Computed values

Al2Fe3Si (space group P63/mmc) was studied in HSE06, where its density of electronic states g(E) within roughly 0.4 eV on either side of the Fermi level equals 0.321 states/eV per atom, its spin polarisation of the electronic states near the Fermi level equals -19.98 % and its maximum local spin moment equals 2.428 Bohr magnetons.
Cs2N3Br (space group P4/mbm) was studied in HSE06, where its volume equals 28.8 A^3/atom.
Within SevenNet-0 (machine-learned potential), AgPS (space group Pnma) is found to have a lowest optical phonon frequency at Γ (imaginary shown as negative) of 19.77 1/cm.
Within r2SCAN, a Fe(Rh) center in Rh6B2Sn3Bi2 (space group P-62m) (1 in 12) is found to have a density of electronic states g(E) within roughly 0.4 eV on either side of the Fermi level of 0.408 states/eV per atom.
Measurements on undoped Ge0.8Si0.2 (alloy, Fd-3m) find a band gap of 0.86 eV (single crystal). Within HSE06, a B(Si) center (site 2 of 2) in ordered Ge0.8Si0.2 (space group Cm) (1 in 6) is found to have a calculated max. energy gap near EF of 0.902 eV and a calculated energy separation between the highest filled and lowest empty states of 0.000 eV.
A V(Ir)^0 center (site 1 of 3) in Ir3Ru (space group C2/m) (32-atom cell, Ir-rich) was studied in PBEsol, where its E_form equals 2.54 eV.
Within PBEsol, MoTi4HfN6 (space group C2/m) is found to have a Debye temperature from elastic wave velocities of 745.4 K.
PtTa (space group Cmcm) was studied in r2SCAN, where its formation energy from the elements equals -0.60 eV atom⁻¹.
Within r2SCAN, an Au(Cu) center (site 1 of 3) in Cu9YMg2 (space group R-3m) (3.7% Au) is found to have an a-axis length of 4.981 angstrom, a lattice constant c of 24.23 angstrom, a mean dopant–neighbour distance over the 6 closest atoms of 2.550 angstrom and a ΔV/V (per-atom volumes) of 1.478 %.
A V(Al)^0 center (next to 6 Al and 6 W) in AlWTiC (space group P-6m2) (32-atom cell, from the pure elements) was studied in PBEsol, where its E_form equals 2.29 eV.
A P(Ge) center in zirconium orthogermanate (space group I41/a) (1 in 10) was studied in RS-DDH, where its calculated max. energy gap near EF equals 4.007 eV, its calculated energy separation between the highest filled and lowest empty states equals 1.517 eV, its total magnetic moment per cell equals 1 Bohr magnetons and its maximum local spin moment equals 0.215 Bohr magnetons.
A two-dimensional crystal of Pb2MgI6 (space group C2/m) (1 layer) was studied in HISS+SOC, where its electron affinity χ equals 3.99 eV.
Within PBEsol, GaCo3Sc2 (space group P63/mmc) (remark: doubtful: it relaxed to a cell whose proportions differ from the given one's by over 8%) is found to have a magnetic moment of 0.05 μB/atom.
Pd5Te (space group C2/m) was studied in vdW-DF3-opt2 (remark: doubtful: the average over energy may be far from the value at the Fermi level itself, and can even change the other way), where its density of electronic states g(E) within roughly 0.4 eV on either side of the Fermi level equals 0.847 states/eV per atom.
Within PBEsol, Sc2YN(11-20) surface (space group R-3m) (4.9 Å film) is found to have a workfunction of 3.09 eV.
ZnCrTi2(110) surface (space group P4/mmm) (4.3 Å film) was studied in TM (remark: doubtful: it includes the strain energy of another functional's geometry), where its surface energy γ equals 2.40 J/m2.
Within r2SCAN+rVV10, HfFe2PbO6 (space group Pmn21) (remark: not the ground state) is found to have a maximum local spin moment of 4.043 Bohr magnetons.
Within optB88-vdW, the (11-20) surface of Ta2WMoC4 (space group P3m1) (5.9 Å film) is found to have a workfunction of 4.50 eV.
Al3Pd7 (space group C2/m) was studied in vdW-DF3-opt1 (remark: doubtful: it includes the strain energy of another functional's geometry), where its formation energy from the elements equals -0.76 eV atom⁻¹.
Within PBEsol, Ga6Ni4Ca (space group P-6m2) is found to have a volume of 14.5 A^3/atom.
GaAl3S4I4 (space group Cm) was studied in rVV10, where its bulk modulus B0 equals 21 GPa.
Within PBEsol, Ag substituting for Au (4-fold site) in BaAu2GaSi (space group Cmme) (1 in 12) is found to have a density of electronic states g(E) within roughly 0.4 eV on either side of the Fermi level of 0.494 states/eV per atom.
HfSc8Ge3N3 (space group Cm) (far pair) was studied in r2SCAN, where its shortest Hf···Hf pair distance d_min equals 5.457 angstrom.
An Al(Li) center (site 1 of 3) in TaLi7O6 (space group R3) (1 in 14) was studied in HSE06, where its calculated max. energy gap near EF equals 4.144 eV, its calculated energy separation between the highest filled and lowest empty states equals 0.000 eV, its total magnetic moment per cell equals 2 Bohr magnetons and its maximum local spin moment equals 1.285 Bohr magnetons.
The (10-11) surface of Ta2Mo5 (space group R-3m) (3.8 Å film) was studied in r2SCAN, where its density of electronic states g(E) within roughly 0.2 eV on either side of the Fermi level equals 1.187 states/eV per atom.
Within rMS-RPBEl, Ni2IrLa(11-20) surface (space group R3m) (8.4 Å film) is found to have a calculated Eg of 0.00 eV.
Within PBEsol, a (110)-cut slab of zirconium(IV) oxide (about 7 Å thick, with S for the outermost O) is found to have an ionization potential (IP) of 4.14 eV.
A neutral Yb-on-Hg antisite in YbHg (space group Pm-3m) (32-atom cell, Yb-rich) was studied in optPBE-vdW (remark: doubtful: it includes the strain energy of another functional's geometry), where its E_form equals 0.28 eV.
Within optPBE-vdW, Ca substituting for Sr in BaSr2Sc2O6 (space group I4/mmm) (1 in 6) (remark: doubtful: it includes the strain energy of another functional's geometry) is found to have a substitutional energy of 0.22 eV.
Within r2SCAN, a V(Al)^0 center in AlZn2Ag4 (space group Cmmm) (28-atom cell) is found to have a density of electronic states g(E) within roughly 0.4 eV on either side of the Fermi level of 0.286 states/eV per atom.
A (001)-cut slab of Sn2In (about 7 Å thick, with Sb for the outermost Sn) was studied in PBEsol, where its mean nearest-neighbour distance equals 3.270 angstrom, its z_max − z_min of the atomic positions equals 4.654 angstrom and its minimum distance d_min from a substitution site to any atom in the rest of the slab equals 3.280 angstrom.
Within r2SCAN, a Se(As) center (next to 3 Al and 1 In) in Al2InAs3 (space group Cmc21) (5.56% Se) is found to have a calculated max. energy gap near EF of 1.505 eV and a calculated energy separation between the highest filled and lowest empty states of 0.000 eV.